Relaxed structures from a DFT study of these cases, among others:
- the reaction 1/2 O2(g) → O(surface) on initially bare Pd(111), after adsorbing 1.3 O per nm²
- the reaction O(g) → O(surface) on initially bare Pd(111), after adsorbing 1.3 O per nm²
- the reaction H2O(g) → O(surface) + H2(g) on initially bare Pd(111), after adsorbing 1.3 O per nm²
- the removal of one surface atom as Pd(g) on initially bare Pd(111), after adsorbing 1.3 O per nm²
- the removal of one surface atom as PdO(g) on initially bare Pd(111), after adsorbing 1.3 O per nm²
- the removal of one surface atom as Pd(g) on bare Pd(111)
- the reaction 1/2 O2(g) → O(surface) on initially bare Pd(111), after adsorbing 3.8 O per nm²
- the reaction O(g) → O(surface) on initially bare Pd(111), after adsorbing 3.8 O per nm²

They can include metastable forms and reference structures, such as a clean host or a free molecule. Learned potentials proposed many of the starting structures, and made any amorphous part.

The surface at one coverage (1 O and 60 Pd atoms, net moment 22.3 μB), relaxed in r2SCAN+rVV10 with the first 24 atoms held:
61
Lattice="9.5295 0 0 -4.7647 8.2528 0 0 0 28" pbc="T T F"
Pd 3.176 0 2
Pd 7.941 0 2
Pd 0.794 1.376 2
Pd 5.559 1.376 2
Pd -1.588 2.751 2
Pd 3.176 2.751 2
Pd 0.794 4.126 2
Pd 5.559 4.126 2
Pd -1.588 5.502 2
Pd 3.177 5.502 2
Pd -3.971 6.877 2
Pd 0.794 6.877 2
Pd 1.588 0 4.246
Pd 6.353 0 4.246
Pd -0.794 1.376 4.246
Pd 3.971 1.376 4.246
Pd 1.588 2.751 4.246
Pd 6.353 2.751 4.246
Pd -0.794 4.126 4.246
Pd 3.971 4.126 4.246
Pd -3.176 5.502 4.246
Pd 1.588 5.502 4.246
Pd -0.794 6.877 4.246
Pd 3.971 6.877 4.246
Pd 4.765 0 6.48
Pd 9.526 0.002 6.486
Pd 2.382 1.374 6.482
Pd 7.146 1.377 6.482
Pd 4.761 2.749 6.486
Pd 0 2.751 6.48
Pd -2.379 4.128 6.486
Pd 2.383 4.122 6.486
Pd 0.002 5.502 6.482
Pd 4.765 5.502 6.486
Pd -2.379 6.875 6.485
Pd 2.383 6.881 6.486
Pd 3.178 0.006 8.715
Pd 0.799 1.38 8.715
Pd 5.564 1.373 8.715
Pd 7.942 2.746 8.715
Pd 3.186 2.767 8.75
Pd 0.79 4.13 8.715
Pd 5.559 4.128 8.722
Pd -1.605 5.503 8.749
Pd 3.178 5.503 8.722
Pd -3.97 6.878 8.722
Pd 0.79 6.876 8.715
Pd 3.186 8.238 8.75
Pd 1.603 0.024 10.964
Pd 6.344 0.006 10.969
Pd -0.791 1.388 10.969
Pd 3.974 1.366 10.969
Pd 1.579 2.748 10.969
Pd 6.367 2.73 10.964
Pd -0.784 4.121 10.969
Pd 3.938 4.07 11.038
Pd -3.108 5.503 11.038
Pd 1.564 5.503 10.964
Pd -0.784 6.886 10.969
Pd 3.939 6.936 11.038
O 4.766 5.504 12.121

A gas (1 O and 1 Pd atoms, net moment 2 μB), relaxed in r2SCAN+rVV10:
2
pbc="F F F"
Pd 0.049 0.03 -0.898
O -0.049 -0.03 0.898

The surface at one coverage (3 O and 60 Pd atoms, net moment 18.6 μB), relaxed in r2SCAN+rVV10 with the first 24 atoms held:
63
Lattice="9.5295 0 0 -4.7647 8.2528 0 0 0 28" pbc="T T F"
Pd 3.176 0 2
Pd 7.941 0 2
Pd 0.794 1.376 2
Pd 5.559 1.376 2
Pd -1.588 2.751 2
Pd 3.176 2.751 2
Pd 0.794 4.126 2
Pd 5.559 4.126 2
Pd -1.588 5.502 2
Pd 3.177 5.502 2
Pd -3.971 6.877 2
Pd 0.794 6.877 2
Pd 1.588 0 4.246
Pd 6.353 0 4.246
Pd -0.794 1.376 4.246
Pd 3.971 1.376 4.246
Pd 1.588 2.751 4.246
Pd 6.353 2.751 4.246
Pd -0.794 4.126 4.246
Pd 3.971 4.126 4.246
Pd -3.176 5.502 4.246
Pd 1.588 5.502 4.246
Pd -0.794 6.877 4.246
Pd 3.971 6.877 4.246
Pd 4.767 0.004 6.487
Pd 2.382 1.375 6.483
Pd 7.143 1.375 6.487
Pd 4.767 2.747 6.487
Pd 0.002 2.754 6.487
Pd -2.382 4.126 6.483
Pd 2.378 4.126 6.487
Pd 0.002 5.498 6.487
Pd 4.767 5.505 6.487
Pd -2.387 6.877 6.487
Pd 2.382 6.877 6.483
Pd -4.762 8.249 6.487
Pd 3.177 0.001 8.714
Pd 7.942 0.001 8.714
Pd 0.795 1.376 8.714
Pd -1.588 2.752 8.714
Pd 3.177 2.752 8.714
Pd 5.559 4.127 8.714
Pd -1.587 5.503 8.714
Pd 3.177 5.503 8.714
Pd 0.795 6.878 8.714
Pd 5.559 1.376 8.8
Pd 0.795 4.127 8.8
Pd -3.97 6.878 8.8
Pd 6.333 0.038 11.022
Pd -0.793 1.377 10.954
Pd 4.015 1.377 11.021
Pd 6.332 2.716 11.022
Pd 1.568 2.789 11.022
Pd -0.75 4.128 11.021
Pd 3.972 4.128 10.954
Pd -3.197 5.54 11.022
Pd 1.568 5.466 11.022
Pd -0.793 6.878 10.954
Pd 4.015 6.879 11.021
Pd -3.197 8.217 11.022
O 2.384 1.377 12.141
O -2.38 4.128 12.141
O 2.384 6.879 12.141

The surface at one coverage (4 O and 60 Pd atoms, net moment 17.8 μB), relaxed in r2SCAN+rVV10 with the first 24 atoms held:
64
Lattice="9.5295 0 0 -4.7647 8.2528 0 0 0 28" pbc="T T F"
Pd 3.176 0 2
Pd 7.941 0 2
Pd 0.794 1.376 2
Pd 5.559 1.376 2
Pd -1.588 2.751 2
Pd 3.176 2.751 2
Pd 0.794 4.126 2
Pd 5.559 4.126 2
Pd -1.588 5.502 2
Pd 3.177 5.502 2
Pd -3.971 6.877 2
Pd 0.794 6.877 2
Pd 1.588 0 4.246
Pd 6.353 0 4.246
Pd -0.794 1.376 4.246
Pd 3.971 1.376 4.246
Pd 1.588 2.751 4.246
Pd 6.353 2.751 4.246
Pd -0.794 4.126 4.246
Pd 3.971 4.126 4.246
Pd -3.176 5.502 4.246
Pd 1.588 5.502 4.246
Pd -0.794 6.877 4.246
Pd 3.971 6.877 4.246
Pd 2.399 1.375 6.46
Pd 7.156 1.375 6.501
Pd -0.008 2.766 6.46
Pd 4.77 2.755 6.491
Pd 2.378 4.119 6.5
Pd 7.141 4.128 6.491
Pd 0.001 5.508 6.491
Pd 4.766 5.495 6.491
Pd -2.386 6.884 6.5
Pd 2.376 6.875 6.491
Pd 0.005 8.248 6.491
Pd 4.756 8.238 6.46
Pd 0.794 1.376 8.601
Pd 5.54 1.376 8.71
Pd -1.578 5.486 8.71
Pd 3.187 5.519 8.709
Pd 7.941 0.016 8.763
Pd 7.941 2.736 8.762
Pd 3.164 2.76 8.762
Pd 0.809 4.12 8.762
Pd 5.56 4.127 8.806
Pd -3.956 6.885 8.763
Pd 0.795 6.878 8.806
Pd -1.601 8.245 8.762
O 0.796 1.376 10.579
Pd 3.935 1.377 10.974
Pd 6.267 2.777 11.021
Pd -0.775 4.096 10.975
Pd 4.037 4.191 11.019
Pd 6.376 5.416 11.021
Pd 1.611 5.591 11.02
Pd -0.728 6.816 11.019
Pd 3.99 6.91 10.975
Pd 1.502 8.23 11.021
Pd 8.582 1.377 11.419
Pd 1.666 2.886 11.419
Pd -3.098 8.12 11.422
O 6.854 1.377 12.291
O 2.532 4.383 12.291
O -2.233 6.623 12.291

The surface at one coverage (6 O and 60 Pd atoms, net moment 16.4 μB), relaxed in r2SCAN+rVV10 with the first 24 atoms held:
66
Lattice="9.5295 0 0 -4.7647 8.2528 0 0 0 28" pbc="T T F"
Pd 3.176 0 2
Pd 7.941 0 2
Pd 0.794 1.376 2
Pd 5.559 1.376 2
Pd -1.588 2.751 2
Pd 3.176 2.751 2
Pd 0.794 4.126 2
Pd 5.559 4.126 2
Pd -1.588 5.502 2
Pd 3.177 5.502 2
Pd -3.971 6.877 2
Pd 0.794 6.877 2
Pd 1.588 0 4.246
Pd 6.353 0 4.246
Pd -0.794 1.376 4.246
Pd 3.971 1.376 4.246
Pd 1.588 2.751 4.246
Pd 6.353 2.751 4.246
Pd -0.794 4.126 4.246
Pd 3.971 4.126 4.246
Pd -3.176 5.502 4.246
Pd 1.588 5.502 4.246
Pd -0.794 6.877 4.246
Pd 3.971 6.877 4.246
Pd 0 0 6.515
Pd 4.779 0.008 6.477
Pd 2.373 1.386 6.474
Pd 7.149 1.387 6.506
Pd -0.008 2.753 6.503
Pd 4.759 2.751 6.522
Pd 2.371 4.111 6.456
Pd 7.149 4.121 6.503
Pd 0.008 5.51 6.52
Pd 4.788 5.494 6.454
Pd -2.383 6.867 6.468
Pd 2.376 6.9 6.456
Pd 3.176 5.506 8.562
Pd -1.589 8.249 8.631
Pd 0.819 1.376 8.777
Pd 5.549 1.368 8.78
Pd -1.586 2.76 8.812
Pd 3.223 2.755 8.808
Pd 0.821 4.129 8.768
Pd 5.562 4.16 8.801
Pd -1.589 5.518 8.759
Pd -3.99 6.914 8.779
Pd 0.771 6.851 8.819
Pd 3.163 8.243 8.77
O 3.207 5.522 10.511
O 3.177 0.01 10.598
Pd -0.834 1.467 10.997
Pd 1.649 2.765 11.001
Pd 6.429 2.752 11.018
Pd -0.823 4.079 11.013
Pd 6.303 5.524 11.001
Pd 1.558 8.212 11.016
Pd 4.118 1.428 11.503
Pd 4.109 4.116 11.488
Pd 1.538 5.399 11.459
Pd 3.913 7.04 11.472
Pd 1.465 0.193 11.57
Pd -0.748 6.76 11.584
O -2.613 6.699 12.426
O 9.3 0.329 12.497
O 5.091 2.778 12.487
O -0.071 5.198 12.496

The surface at one coverage (9 O and 60 Pd atoms, net moment 15.8 μB), relaxed in r2SCAN+rVV10 with the first 24 atoms held:
69
Lattice="9.5295 0 0 -4.7647 8.2528 0 0 0 28" pbc="T T F"
Pd 3.176 0 2
Pd 7.941 0 2
Pd 0.794 1.376 2
Pd 5.559 1.376 2
Pd -1.588 2.751 2
Pd 3.176 2.751 2
Pd 0.794 4.126 2
Pd 5.559 4.126 2
Pd -1.588 5.502 2
Pd 3.177 5.502 2
Pd -3.971 6.877 2
Pd 0.794 6.877 2
Pd 1.588 0 4.246
Pd 6.353 0 4.246
Pd -0.794 1.376 4.246
Pd 3.971 1.376 4.246
Pd 1.588 2.751 4.246
Pd 6.353 2.751 4.246
Pd -0.794 4.126 4.246
Pd 3.971 4.126 4.246
Pd -3.176 5.502 4.246
Pd 1.588 5.502 4.246
Pd -0.794 6.877 4.246
Pd 3.971 6.877 4.246
Pd 4.784 0.005 6.475
Pd 9.529 -0.001 6.458
Pd 2.381 1.378 6.462
Pd 7.146 1.389 6.504
Pd 4.77 2.747 6.529
Pd -0.013 2.758 6.504
Pd 2.367 4.111 6.476
Pd 7.149 4.121 6.541
Pd 0 5.494 6.529
Pd 4.779 5.475 6.459
Pd -2.368 6.851 6.459
Pd 2.379 6.879 6.462
Pd 3.166 5.477 8.626
Pd -3.973 6.881 8.646
Pd -1.563 8.249 8.625
Pd 0.828 1.364 8.721
Pd 3.169 8.218 8.72
Pd 5.575 1.341 8.836
Pd -1.578 2.731 8.835
Pd 3.247 2.74 8.771
Pd 0.815 4.095 8.836
Pd 0.768 6.81 8.771
Pd 5.579 4.117 8.856
Pd -1.591 5.479 8.856
O 3.298 5.482 10.616
O -1.633 8.136 10.616
O 5.553 6.885 10.683
Pd -0.777 1.346 10.944
Pd 1.734 2.779 10.955
Pd 1.49 8.139 10.954
Pd 6.446 2.529 11.13
Pd -0.649 3.935 11.131
Pd -3.083 5.339 11.441
Pd 4.178 4.015 11.53
Pd -0.802 6.642 11.53
Pd 4.127 1.248 11.613
Pd 1.619 5.303 11.613
Pd 1.52 0.154 11.734
Pd 3.87 7.013 11.735
O 7.306 3.849 12.296
O 2.338 1.756 12.523
O 2.073 7.105 12.522
O -0.231 0.4 12.613
O 5.056 2.615 12.553
O -0.029 5.181 12.554

The surface at one coverage (12 O and 60 Pd atoms, net moment 19 μB), relaxed in r2SCAN+rVV10 with the first 24 atoms held:
72
Lattice="9.5295 0 0 -4.7647 8.2528 0 0 0 28" pbc="T T F"
Pd 3.176 0 2
Pd 7.941 0 2
Pd 0.794 1.376 2
Pd 5.559 1.376 2
Pd -1.588 2.751 2
Pd 3.176 2.751 2
Pd 0.794 4.126 2
Pd 5.559 4.126 2
Pd -1.588 5.502 2
Pd 3.177 5.502 2
Pd -3.971 6.877 2
Pd 0.794 6.877 2
Pd 1.588 0 4.246
Pd 6.353 0 4.246
Pd -0.794 1.376 4.246
Pd 3.971 1.376 4.246
Pd 1.588 2.751 4.246
Pd 6.353 2.751 4.246
Pd -0.794 4.126 4.246
Pd 3.971 4.126 4.246
Pd -3.176 5.502 4.246
Pd 1.588 5.502 4.246
Pd -0.794 6.877 4.246
Pd 3.971 6.877 4.246
Pd 9.525 0.004 6.503
Pd 2.378 1.38 6.503
Pd 7.151 1.365 6.461
Pd 0.004 2.74 6.461
Pd 4.76 2.755 6.503
Pd 2.387 4.115 6.461
Pd 7.142 4.131 6.503
Pd -0.005 5.506 6.503
Pd 4.769 5.491 6.461
Pd -2.378 6.866 6.461
Pd 2.378 6.881 6.503
Pd 0.004 8.242 6.461
Pd 5.562 1.367 8.663
Pd 7.944 2.743 8.663
Pd 0.797 4.118 8.663
Pd 3.179 5.494 8.663
Pd 5.562 6.869 8.663
Pd -1.585 8.244 8.663
Pd 0.799 1.363 8.831
Pd 3.182 2.739 8.832
Pd 5.564 4.114 8.831
Pd -1.583 5.49 8.83
Pd 0.799 6.865 8.83
Pd 3.182 8.241 8.83
O 5.645 1.221 10.68
O 8.027 2.598 10.68
O 0.879 3.973 10.68
O 3.262 5.349 10.68
O 5.644 6.723 10.68
O -1.502 8.099 10.68
Pd 8.843 1.183 11.77
Pd 1.696 2.559 11.769
Pd 4.078 3.934 11.769
Pd 6.46 5.309 11.77
Pd -0.687 6.685 11.771
Pd 1.696 8.061 11.77
Pd 4.055 1.223 11.903
Pd 6.438 2.599 11.904
Pd -0.71 3.974 11.905
Pd 1.673 5.35 11.904
Pd 4.055 6.725 11.904
Pd -3.092 8.1 11.903
O 2.447 1.257 13.021
O 4.83 2.632 13.021
O 7.212 4.008 13.022
O 0.065 5.383 13.022
O 2.448 6.759 13.022
O 4.83 8.134 13.021

The surface at one coverage (18 O and 60 Pd atoms, net moment 11.6 μB), relaxed in r2SCAN+rVV10 with the first 24 atoms held:
78
Lattice="9.5295 0 0 -4.7647 8.2528 0 0 0 28" pbc="T T F"
Pd 3.176 0 2
Pd 7.941 0 2
Pd 0.794 1.376 2
Pd 5.559 1.376 2
Pd -1.588 2.751 2
Pd 3.176 2.751 2
Pd 0.794 4.126 2
Pd 5.559 4.126 2
Pd -1.588 5.502 2
Pd 3.177 5.502 2
Pd -3.971 6.877 2
Pd 0.794 6.877 2
Pd 1.588 0 4.246
Pd 6.353 0 4.246
Pd -0.794 1.376 4.246
Pd 3.971 1.376 4.246
Pd 1.588 2.751 4.246
Pd 6.353 2.751 4.246
Pd -0.794 4.126 4.246
Pd 3.971 4.126 4.246
Pd -3.176 5.502 4.246
Pd 1.588 5.502 4.246
Pd -0.794 6.877 4.246
Pd 3.971 6.877 4.246
Pd 9.522 0.002 6.445
Pd -0.036 2.752 6.444
Pd -0.003 5.495 6.437
Pd 4.737 0.012 6.465
Pd 7.15 1.389 6.516
Pd 4.751 2.736 6.495
Pd 2.411 4.115 6.527
Pd 4.738 5.512 6.46
Pd -2.353 6.882 6.503
Pd 2.392 6.856 6.543
Pd 2.38 1.356 6.599
Pd 7.138 4.111 6.564
Pd 0.697 4.132 8.583
Pd 0.779 6.929 8.614
Pd 5.513 6.934 8.606
Pd 7.857 0.058 8.699
Pd 5.476 1.365 8.691
Pd 0.715 1.463 8.669
Pd 5.485 4.229 8.652
Pd -1.664 5.53 8.729
Pd 3.098 2.759 8.835
O -0.761 7.02 9.829
O -0.907 1.647 9.857
O 3.911 4.38 9.901
O 2.936 7.283 10.524
Pd 6.722 2.838 10.64
O 1.037 3.875 10.589
O -1.816 4.542 10.569
Pd 2.025 5.567 10.574
O -3.699 6.801 10.603
Pd 2.075 0.254 10.662
O 5.705 1.19 10.68
O 3.082 1.886 10.678
Pd 4.552 3.945 11.749
Pd -0.366 1.382 11.756
Pd -0.607 7.22 11.809
Pd 6.745 0.077 12.007
Pd -0.378 4.252 11.971
Pd -2.769 5.642 11.987
Pd 4.355 6.934 11.952
Pd 2.033 2.862 12.078
Pd 1.934 5.572 13.226
O -1.761 4.614 13.329
O -3.776 6.656 13.339
O 2.966 7.182 13.287
Pd 7.075 2.809 13.384
O 0.951 3.92 13.353
Pd 1.778 0.211 13.505
O 5.137 3.381 13.537
O 0.048 1.091 13.574
Pd 4.449 1.487 13.615
O -1.012 7.865 13.605
O 6.321 1.022 13.652
O 2.601 1.985 13.742
